Crystal, Symmetry, Case, Theory, Remark, Result, observed
Y6Sc3C2N6, P-31m, -, r²SCAN+rVV10, the magnetic order is undecided, net magnetization 0.06 μB per atom, -
InAlTe2, No. 156, -, optB86b-vdW, -, volumetric mass density 4.86 g/cm^3; decomposition energy ΔE_d (compound minus competing phases) 133 meV/atom, -
Fe2PdSn, No. 156, -, r²SCAN, the magnetic order is undecided, net magnetization 1.34 μB per atom, -
Ni2AlZr2N5, No. 156, -, r²SCAN, the magnetic order is undecided, net magnetization 0.00 μB per atom, -
CsAg, Pm-3m, -, HSE06, -, calculated E_g 0.00 eV, -
MgBeW2N4, No. 160, -, HSE06, -, calculated E_g 0.35 eV, -
ZnNi3FeRuO8, No. 160, -, r²SCAN+U, -, net magnetization 0.00 μB per atom, -
La2Ge2VN5, No. 38, -, r²SCAN, -, net magnetization 0.00 μB per atom, -
Nb2Rh2B3, No. 147, -, r²SCAN, -, mean atomic volume 11.5 Å³ per atom, -
Bi2RuO7, No. 1, -, r²SCAN+rVV10, -, maximum local magnetic moment 0.73 μB; net magnetization 0.00 T; magnitude of the spin polarization at the Fermi level 0.00 %, -
Mg2Al2O5, Cmcm, -, r²SCAN, -, mean atomic volume 9.3 Å³ per atom, -
Co2B6O9ClF2(NO3), R-3, -, r²SCAN+U+rVV10, -, mean atomic volume 10.2 Å³ per atom, -
B2 FeCo, Pm-3m, (210) surface, r²SCAN, -, surface energy σ 2.94 J/m², -
Ge3WN6, P1, -, r²SCAN, -, mean atomic volume 14.8 Å³ per atom, -
Cu2TiO3(13-1) slab, No. 12, -, r²SCAN, perhaps lowered by a distortion, surface energy σ 0.29 J/m², -
AgPtSe2, No. 10, -, r²SCAN+rVV10, -, calculated E_g 0.00 eV, -
Sr5Ca2Hf7(BO3)14, P-1, -, PBE0, -, net magnetization 0.00 μB per atom, -
Ag3ScGeO5, No. 13, -, r²SCAN, -, net magnetization 0.00 μB per atom, -
Cr2AuC, No. 194, -, r²SCAN, -, volumetric mass density 10.32 g/cm^3; cohesive energy 4.48 eV atom⁻¹; total DOS at the Fermi energy 0.865 per eV per atom, -
AgH2F3(001) slab, No. 15, -, r²SCAN, -, surface energy σ 0.12 J/m², -
NbTeF2, No. 63, -, r²SCAN+rVV10, -, calculated E_g 0.48 eV, -
Mo2MnB2, P4/mbm, "j: 0.66, double counting: fixed, bands: r2scan, kelvin: 600", r²SCAN+DMFT at 600 K with J = 0.66 eV and a fixed double counting, -, magnetic-ion contribution to the states at the poorer edge of the DMFT gap (0 if there is no gap or a wide band sets it) 0.00 %, -
zinc blende BeO, -, -, r²SCAN, -, volumetric mass density 3.04 g/cm^3; decomposition energy ΔE_d (compound minus competing phases) 7 meV/atom; cohesive energy 6.29 eV atom⁻¹, "BeO (P63mc): density = 3000 kg/m³, or 3 g/cm³ (300 K), cohesive energy = 6.07 eV per atom (atomization enthalpy at 298 K, from measured heats, thermochemical cycle)"
CaCu6O8, No. 225, -, r²SCAN, -, volumetric mass density 4.75 g/cm^3; decomposition energy ΔE_d (compound minus competing phases) 78 meV/atom; cohesive energy 4.25 eV atom⁻¹; total DOS at the Fermi energy 0.16 per eV per atom, -